At the r2SCAN+rVV10 level, the band of the umbrella of CH3 bonded to C (6 modes per cell) at the reacting site after the step N-H* + Mo(NtBu)2(NMe2)2 → N-Mo(NtBu)2(NMe2)* + HNMe2 on β-Si$_{3}$N$_{4}$(0001) with 6.0 NH$_{2}$/nm² and 6.0 NH/nm² (lateral cell size 1.5 nm²) (remark: not checked against measurements; the product may have lower forms) shows an integrated IR absorption intensity per cell, polarised along the surface normal of 13 km/mol.

According to DFT (r2SCAN), Al$_{2}$Au [Fm$\bar{3}$m] (remark: not checked against measurements) has an area-normalised bulk conductance in the ballistic limit ([011] direction, 300 K) of 0.712 ×10¹⁵ S/m².

At the hybrid DFT (HSE06) level, a nearest-neighbor Lu$_{\mathrm{Hf}}$–W$_{\mathrm{Hf}}$ pair in m-HfO$_{2}$ (charge 0, spin 1/2, about C1 symmetry, nucleus: O with 1 W at 1.96 Å, 1 Hf at 2.04 Å and 1 Lu at 2.17 Å, 1.96 Å from the atom with the most spin) shows a ¹⁷O HFC principal value A$_{ii}$ (lowest in magnitude) of 5.46 MHz, a ¹⁷O A-tensor eigenvalue of intermediate magnitude of 6.45 MHz, a ¹⁷O principal hyperfine coupling constant (largest in magnitude) of -7.15 MHz and an A$_{iso}$^core(¹⁷O) of 1.22 MHz.

According to r2SCAN molecular dynamics, the recoil ejection of Cl from the surface of Cl/Cu(110) at a coverage of 5.6 atoms/nm² (4.052 eV Cl recoil perpendicular to and away from the surface, outermost site, 2 Cl–Cu surface bonds, cell area 0.72 nm², 0 K, one run) has a rise in potential energy 13.05 fs into the simulation of 0.88 eV, a rise in potential energy 24.71 fs into the simulation of 1.79 eV, a rise in potential energy 42.17 fs into the simulation of 2.63 eV, a rise in potential energy 64.97 fs into the simulation of 3.18 eV and a rise in potential energy 87.19 fs into the simulation of 3.34 eV.

According to r2SCAN with half a core hole, an O atom (neighbours Ga at 1.83 Å (which has 4 O), Zn at 1.90 Å (4 O), Zn at 1.96 Å (5 O)) in amorphous Ga-Zn oxide (Ga:Zn = 1:2) (defect-free, quenched sample 3, 1 eV broadening, energy scale calibrated to ZnO's measured peak) (remark: not checked against measurements; a learned potential made the glass) has an O K-edge absorption cross section at the 1st of 2 peaks of 1.39 Mb and an O K-edge XAS intensity at the top of peak 2 of 2 (as a cross section) of 0.65 Mb.

At the DFT (r2SCAN) level, an added hydrogen atom in amorphous Ti$_{47}$N$_{33}$O$_{20}$ (before zero-point correction, for one supercell, atom in its lowest-energy position 2.00 Å, 2.00 Å, 2.02 Å and 2.40 Å from four nearby Ti atoms) (remark: not checked against measurements; a learned potential made the glass) shows an energy change per atom on dissolving from H$_{2}$ gas into the most stable site of -0.66 eV.

At the binary-encounter-Bethe (BEB) theory on G0W0 levels//ωB97X-D3(BJ) level, gaseous ZnEt(nBu) (name: butyl(ethyl)zinc) (remark: not checked against measurements) shows a Maxwellian-averaged ionization rate coefficient at an electron temperature of 2 eV of 5.4e-16 m³/s, a Maxwellian-averaged ionization rate coefficient at an electron temperature of 3 eV of 4.3e-15 m³/s, a Maxwellian-averaged ionization rate coefficient at an electron temperature of 5 eV of 2.8e-14 m³/s and a Maxwellian-averaged ionization rate coefficient at an electron temperature of 10 eV of 1.5e-13 m³/s.

At the r2SCAN on HSE06 geometries level, a nearest-neighbor Sc$_{\mathrm{Mg}}$–Ti$_{\mathrm{Mg}}$ pair in rock-salt MgO (charge +1, spin 1, about C2v symmetry, nucleus: O with 6 Mg at 2.08 to 2.11 Å, 4.7 Å from the atom with the most spin, mean of 2 alike) (remark: in a test radical the isotropic part was over 25% off the all-electron value) shows an isotropic part of the ¹⁷O hyperfine tensor of -0.57 MHz and a uniaxial hyperfine constant b of the oxygen-17 nucleus (A∥ = a + 2b) of -0.15 MHz.

At the HSE06+rVV10 on r2SCAN+rVV10 geometries level, one Cs atom on substrate-free monolayer 1H-WS$_{2}$ with an isolated O_S point defect in the top S sublayer (remark: the same calculation in r2SCAN+rVV10 missed its lab check) shows an E$_{ads}$ at the most favorable site, referenced to the isolated atom, positive for binding of 2.15 eV, a transition-state energy relative to the isolated atom, for passage through the sheet of 11.81 eV, an energy of the lowest-energy site referenced to the adatom on the pristine sheet of -0.51 eV and a relative energy of the pass-through transition state (zero: adatom on pristine sheet) of 13.45 eV.

According to PBEsol + Boltzmann transport, InLu$_{2}$Ni$_{2}$ [Cmmm] (with b the longer of the a and b axes) (remark: the same calculation in r2SCAN missed its lab check) has a phonon-limited electrical resistivity along a at 673 K of 24.3 micro-ohm cm, a b-axis phonon-limited resistivity at 673 K of 75.6 micro-ohm cm, an electron-phonon resistivity at 673 K along [001] of 30.3 micro-ohm cm and a ρ$_{ph}$,avg at 673 K (average over directions) of 34.3 micro-ohm cm.

At the RPBE on rescaled rev-vdW-DF2 geometries level, N-terminated ε-TaN(10$\bar{1}$1) with one Ta atom 0.9 Å below the surface replaced by Al (remark: the same calculation in rev-vdW-DF2 missed its lab check on pure metals) shows a substitution energy of Al for Ta relative to bulk Al and bulk Ta of 0.85 eV and a solute segregation energy (zero at the corresponding site 3.3 Å deep, negative where this site is more stable) of -0.76 eV.

According to hybrid DFT (HSE06), interstitial O near the interfaces of the Si(001)/SiO$_{2}$/HfO$_{2}$ stack (1.6 Å into the amorphous HfO2 from interface 2, the first interface of SiO2 with HfO2, bonded to 4 Hf at charge -2) (remark: one site in one model) has a total spin magnetization in charge state -2 of 0.00 μB, a length of the shortest bond formed by the O atom, with Hf, charge state -2 of 2.028 Å and an intrinsic atomic orbital charge, O atom, q = -2 of -0.81 e.

At the rev-vdW-DF2 + harmonic transition-state theory level, outward migration of oxygen at Rh(111) (O coverage 14.2 atoms/nm² (8 per cell), most weakly bound atom moving from its most stable subsurface site (depth ≤ 2.15 Å) to its most stable surface site, the rest staying adsorbed) (remark: not checked against measurements; the saddle leads to a state with a displaced host atom) shows a log₁₀[k(200 °C)/s⁻¹] of 2.0, a log₁₀[k(300 °C)/s⁻¹] of 4.0 and a log₁₀[k(400 °C)/s⁻¹] of 5.5.

According to HISS, a nearest-neighbor Be$_{\mathrm{C}}$–V$_{\mathrm{C}}$ pair in cubic diamond (C) (spin magnetic moments of 2 and 1 μB in charge states -2 and -3, respectively) (remark: an unsure charge correction; this method missed its lab check) has a (-3/-2) defect level above the top of the valence band of 5.42 eV and a (-3/-2) defect level below the bottom of the conduction band of 0.60 eV.

At the DD-PBE0 on HSE06 geometries level, a nearest-neighbor S$_{\mathrm{Ge}}$–V$_{\mathrm{Ge}}$ pair in alpha-Ge (at the measured lattice, charge -1, spin 1/2, about Cs symmetry, nucleus: Ge with 4 Ge at 2.45 to 2.46 Å, 4.28 Å from the atom with the most spin, mean of 2 alike) (remark: probably depends on the cell's size; sensitive to the k-mesh; the isotropic part lacks core polarization) shows an isotropic ⁷³Ge hyperfine constant of -4.43 MHz and a b(⁷³Ge) (hyperfine tensor with A∥ = a + 2b) of -1.24 MHz.

At the rev-vdW-DF2 level, CO adsorbed on Al/Cu-terminated θ-CuAl2(101) (remark: this method missed its lab check on binding energies) shows a Gibbs adsorption energy within the harmonic approximation at 200 °C and 10 Pa of 0.49 eV, a Gibbs adsorption energy within the harmonic approximation at 300 °C and 10 Pa of 0.73 eV and a Gibbs adsorption energy within the harmonic approximation at 400 °C and 10 Pa of 0.98 eV.

At the TASK on r2SCAN geometries level, ZnTe (F-43m) with 6.25% of the Zn atoms replaced by Cu (1.1×10²¹ cm⁻³) (regular array of uncharged dopant atoms, r2SCAN+rVV10-optimized cell of the undoped host, spin-orbit effects omitted) (remark: the same calculation in HSE06 missed its lab check) shows a rigid-band blue shift of the absorption edge of the undoped host at the same hole density of 0.452 eV, a m$_{opt}$ (pristine host, rigid-band model, equal hole density) of 0.537 mₑ and a ħω_p (unscreened, undoped host in the RBA, equal hole density) of 1.69 eV.

At the DFT (PBEsol) level, the SnS-type SiGeSeTe monolayer with an upper Si–Te sublayer and a lower Ge–Se sublayer (initialized with a polar distortion and relaxed) (remark: not checked against measurements; another form is lower than the polar one) shows an in-plane lattice constant along armchair of 4.112 Å, a zigzag lattice parameter a$_{zz}$ of 4.004 Å, a distance between the top and bottom atomic planes of 2.77 Å, a polar displacement of the metal atoms along the armchair direction of 0.235 Å, an in-plane 2D polarization of 327 pC/m and an electrostatic potential offset of the upper vacuum from the lower vacuum of -0.115 V.

At the G0W0@ωB97X-D3(BJ)//ωB97X-D3(BJ) level, gaseous Ru(CO)3(N2) (name: tricarbonyl(dinitrogen)ruthenium) (remark: not checked against measurements) shows a vertical ionization energy from occupied level 7 (counted from the HOMO, degenerate levels as one) of 15.6 eV, a vertical ionization energy from occupied level 8 (counted from the HOMO, degenerate levels as one) of 16.0 eV, a vertical ionization energy from occupied level 9 (counted from the HOMO, degenerate levels as one) of 16.8 eV, a vertical ionization energy from occupied level 10 (counted from the HOMO, degenerate levels as one) of 17.4 eV, a vertical ionization energy from occupied level 11 (counted from the HOMO, degenerate levels as one) of 18.8 eV and a vertical ionization energy from occupied level 12 (counted from the HOMO, degenerate levels as one) of 20.5 eV.

At the PBEsol on r2SCAN+rVV10 geometries level, a zero-bias MIM junction of FE Hf$_{0.5}$Zr$_{0.5}$O$_{2}$(001) (Pca2_1) with Mo(110) on both sides (8 cation planes thick, ordered alloy, bcc Mo strained to fit the film, abrupt single-domain model, polarization counted from cubic fluorite, with Mo in place of all the outermost cations and 1 O added for each outermost cation at its top interface) (remark: not checked against measurements; an energy is sensitive to spin) shows a net energy change on reversing the polarization from down to up of -1.00 J m⁻².

According to hybrid DFT (HSE06), a nearest-neighbor Pt$_{\mathrm{Si}}$–Li$_{\mathrm{i}}$ pair in Si-I (charge 0, spin 1/2, about C1 symmetry, nucleus: Si with 4 Si at 2.35 to 2.36 Å, 5.96 Å from the atom with the most spin, mean of 2 alike) (remark: the ground state is unsure) has a ∫(ρ↑ − ρ↓) dV over the atom's Voronoi cell of 0.030 electrons, an atomic s spin population ρ$_{s}$ (PAW sphere) of 0.003 electrons, a N$_{p}$↑ − N$_{p}$↓ in the atom's PAW sphere of 0.011 electrons and an integrated d spin density inside the atomic PAW sphere of 0.001 electrons.

At the PBEsol on r2SCAN+rVV10 geometries level, a short-circuited Pt(111)/wurtzite Al$_{0.67}$Sc$_{0.33}$N(0001)/Pt(111) capacitor (8-cation-plane film, zigzag-chain ordered alloy, fcc Pt electrodes strained in-plane to match the film, sharp interfaces, single domain, terminal cation layer at the top interface fully substituted by Ga, P directed away from the top interface) (remark: not checked against measurements) shows a top-interface n-type SBH change from its stoichiometric value of -0.22 eV.

At the binary-encounter-Bethe (BEB) theory on G0W0 levels//ωB97X-D3(BJ) level, gaseous SiH3(Me-amd) (name: (N,N'-dimethylacetamidinato)silane) (remark: not checked against measurements) shows an electron-impact TICS at 70 eV of 20.1 Å², an electron-impact TICS at 100 eV of 19.4 Å², an electron-impact TICS at 200 eV of 15.2 Å², an electron-impact TICS at 500 eV of 8.85 Å² and an electron-impact TICS at 1000 eV of 5.34 Å².

At the HSE06 ΔSCF on r2SCAN geometries level, B on N's site next to C on N's site in h-BN [P63/mmc] (at the measured lattice, charge +3, atom: C with 4 B at 1.54 to 1.59 Å, part of the defect) (remark: such values missed their lab check) shows a C 1s binding energy minus that of carbon substituting for nitrogen in charge state -1 of 6.25 eV.

At the rev-vdW-DF2 level, Au_4 cluster on the clean InP(110) surface (most stable structure located, not reacted with the substrate) (remark: the same calculation in r2SCAN+rVV10 missed its lab check; rests on an intact structure that is metastable against reacting with the surface; the flat form isn't level) shows an energy gain per atom on clustering of isolated adatoms (positive if clustering is favorable) of 0.51 eV, an adatom detachment energy (one atom, final state an isolated adatom) of 0.59 eV, an energy per atom relative to the bulk metal of 0.49 eV, a binding energy per atom relative to free atoms (positive = bound) of 2.88 eV and an energy to split into supported clusters of 2 and 2 atoms of 0.10 eV.

According to r2SCAN+rVV10, a zero-bias MIM junction of FE HfO$_{2}$(001) (Pca2_1) with W(110) on both sides (8 cation planes thick, bcc W strained to fit the film, abrupt single-domain model, polarization counted from cubic fluorite, with 1 O added for each outermost cation at its top interface, polarized away from the top interface, at the interface that the polarization points toward) (remark: not checked against measurements) has an interfacial O–W contact density (O in the film, W in the electrode) of 8.9 per nm², a smallest interatomic separation between film-side O and electrode-side W of 2.02 Å, a mean contact distance d(O_film–W_electrode) of 2.10 Å, an interfacial Hf–W contact density (Hf in the film, W in the electrode) of 29.3 per nm², a smallest interatomic separation between film-side Hf and electrode-side W of 2.82 Å and a mean contact distance d(Hf_film–W_electrode) of 3.24 Å.

According to RPBE, Ru substituting for Mo at the coincidence interface of tetragonal MoSi$_{2}$(110) with β-Si$_{3}$N$_{4}$(0001) (1 solute per 0.53 nm², 3:1 surface unit cell match, twist angle 29.9°, Si$_{3}$N$_{4}$ strain 3.1% and 2.8%) (remark: the same calculation in r2SCAN missed its lab check; an idealized interface, with no sites tried inside the Si3N4; the fracture surfaces are metastable) has a Rice-Wang strengthening energy per solute atom (positive = strengthening, negative = embrittling), solute remaining on the MoSi$_{2}$ surface of 0.60 eV.

According to harmonic transition-state theory on optB88-vdW//rev-vdW-DF2, splitting of chemisorbed CH$_{2}$CH into adsorbed C$_{2}$H$_{2}$ and a hydrogen adatom on Al-terminated Ni$_{2}$Al$_{3}$(10$\bar{1}$1) (remark: the same calculation in rev-vdW-DF2 missed its lab check on barriers) has a log₁₀ of the forward rate constant k$_{f}$ (s⁻¹) at 200 °C of 7.5, a log₁₀ of the forward rate constant k$_{f}$ (s⁻¹) at 300 °C of 8.5, a log₁₀ of the forward rate constant k$_{f}$ (s⁻¹) at 400 °C of 9.2 and a log10 k$_{b}$ (s⁻¹ per site, unit coverages) at 300 °C of 3.8.

According to LAK ΔSCF on r2SCAN geometries, an O atom (bonded to 1 Si at 1.68 Å, 2 Hf at 2.18 to 2.26 Å and 1 Ti at 2.34 Å; bonded to the added Si; 2.3 Å into the monoclinic HfO2(010) from the electrode's outer plane) at Si on Hf's site (3.1 Å into the monoclinic HfO2(010) from the electrode's outer plane) in a stack of TiN(001)/m-HfO$_{2}$(010)/TiN(001) stack (remark: atoms' shifts narrowly missed their lab check; one small model of the interface; the stack has a lower, rebuilt form; includes a wider rearrangement of the stack; the shift's zero is unsure by a few tenths of an eV) has an O 1s XPS chemical shift relative to the average binding energy 3–5.5 Å from the metal electrode in defect-free monoclinic HfO$_{2}$(010) of 1.53 eV.

According to rev-vdW-DF2, an adlayer of IrCp on Ir(100) (1.19 nm² cell) (remark: not checked against measurements) has an average formation energy per adsorbate with respect to solid Ir, CH$_{4}$ gas and H$_{2}$ gas, 0.8 adsorbates/nm² of 3.89 eV, an average formation energy per adsorbate with respect to solid Ir, CH$_{4}$ gas and H$_{2}$ gas, 1.7 adsorbates/nm² of 3.96 eV, an average formation energy per adsorbate with respect to solid Ir, CH$_{4}$ gas and H$_{2}$ gas, 2.5 adsorbates/nm² of 4.12 eV, an average formation energy per adsorbate with respect to solid Ir, CH$_{4}$ gas and H$_{2}$ gas, 3.4 adsorbates/nm² of 4.18 eV and an average formation energy per adsorbate with respect to solid Ir, CH$_{4}$ gas and H$_{2}$ gas, 4.2 adsorbates/nm² of 4.81 eV.

At the optB86b-vdW on r2SCAN geometries level, Cd migration by the vacancy mechanism in Mo3Si [Pm-3n] (on Mo's site, paired with a vacancy of Mo) (remark: not checked against measurements) shows a solute–vacancy binding energy (positive = attractive) of 1.64 eV.

At the PBEsol on HSE06 geometries level, Cl on C's site next to N on C's site in 4H-SiC [P63mc] (4H polytype, charge -1, spin 1/2, on the hexagonal site of C and the hexagonal site of C, about C1 symmetry, nucleus: Cl with 2 Si at 2.14 to 2.43 Å, part of the defect, 2.43 Å from the atom with the most spin) (remark: the isotropic part lacks core polarization; in a test radical the isotropic part was over 25% off the all-electron value) shows a ³⁵Cl isotropic hyperfine coupling constant of 37.1 MHz and a ³⁵Cl dipolar hyperfine constant T (A∥ = a$_{iso}$ + 2T) of 2.82 MHz.